When tetragonal Al3LaZn (space group I4mm, no. 107) is calculated with DFT (r2SCAN), the reflectance (450 nm) is 59 %, the reflectance (550 nm) is 59 %, the reflectance (633 nm) is 58 % and the reflectance (650 nm) is 58 %.

When monoclinic Ca2GeNi2 (space group C2/c, no. 15) is calculated with DFT (r2SCAN), the reflectance (450 nm) is 46 %, the reflectance (550 nm) is 53 %, the reflectance (633 nm) is 55 % and the reflectance (650 nm) is 56 %.

When Hf3Pd2Si3 (space group Cmcm) is calculated with DFT (r2SCAN), the reflectance (450 nm) is 49 %, the reflectance (550 nm) is 49 %, the reflectance (633 nm) is 53 % and the reflectance (650 nm) is 53 %.

When tetragonal CoMnO6Sr2 (space group I4/mmm, no. 139) is calculated with r²SCAN+U, the reflectance (450 nm) is 27 %, the reflectance (550 nm) is 27 %, the reflectance (633 nm) is 26 % and the reflectance (650 nm) is 25 %.

We ran DFT (r2SCAN) on MgNiZn4 (space group Pmma) and found that its reflectance (450 nm) is 67 %, its reflectance (550 nm) is 64 %, its reflectance (633 nm) is 59 % and its reflectance (650 nm) is 60 %.

We ran DFT (r2SCAN) on tetragonal CuGa4Ni3Y2 (space group P-4m2, no. 115) and found that its reflectance (450 nm) is 47 %, its reflectance (550 nm) is 55 %, its reflectance (633 nm) is 64 % and its reflectance (650 nm) is 64 %.

We ran DFT (r2SCAN) on Sr2Ag5Ga5 (space group Pmmm) and found that its reflectance (450 nm) is 61 %, its reflectance (550 nm) is 63 %, its reflectance (633 nm) is 61 % and its reflectance (650 nm) is 61 %.

When orthorhombic CaGa5Ni2 (space group Immm, no. 71) is calculated with DFT (r2SCAN), the reflectance (450 nm) is 50 %, the reflectance (550 nm) is 57 %, the reflectance (633 nm) is 61 % and the reflectance (650 nm) is 62 %.

We ran r²SCAN+rVV10 on monoclinic CaNSr (space group P2_1/m, no. 11) and found that its reflectance (450 nm) is 24 %, its reflectance (550 nm) is 20 %, its reflectance (633 nm) is 20 % and its reflectance (650 nm) is 19 %.

We ran DFT (r2SCAN) on ScMgIr2Ga2 (space group P-3m1) and found that its reflectance (450 nm) is 48 %, its reflectance (550 nm) is 57 %, its reflectance (633 nm) is 58 % and its reflectance (650 nm) is 58 %.

When tetragonal AgGa4Y2Zn3 (space group P-4m2, no. 115) is calculated with DFT (r2SCAN), the reflectance (450 nm) is 55 %, the reflectance (550 nm) is 57 %, the reflectance (633 nm) is 58 % and the reflectance (650 nm) is 59 %.

When cubic Au5Sr (space group F-43m, no. 216) is calculated with DFT (r2SCAN), the reflectance (450 nm) is 57 %, the reflectance (550 nm) is 55 %, the reflectance (633 nm) is 61 % and the reflectance (650 nm) is 62 %.

We ran DFT (r2SCAN) on monoclinic Au2Ca2Sn3 (space group C2/m, no. 12) and found that its reflectance (450 nm) is 58 %, its reflectance (550 nm) is 60 %, its reflectance (633 nm) is 62 % and its reflectance (650 nm) is 62 %.

When orthorhombic CuVZn (space group Cmme, no. 67) is calculated with DFT (r2SCAN), the reflectance (450 nm) is 56 %, the reflectance (550 nm) is 62 %, the reflectance (633 nm) is 60 % and the reflectance (650 nm) is 59 %.

When trigonal Al2BaGa2Mg (space group P-3m1, no. 164) is calculated with DFT (r2SCAN), the reflectance (450 nm) is 61 %, the reflectance (550 nm) is 60 %, the reflectance (633 nm) is 58 % and the reflectance (650 nm) is 58 %.

We ran DFT (r2SCAN) on tetragonal Al6BaRh (space group P4/mmm, no. 123) and found that its reflectance (450 nm) is 51 %, its reflectance (550 nm) is 48 %, its reflectance (633 nm) is 51 % and its reflectance (650 nm) is 53 %.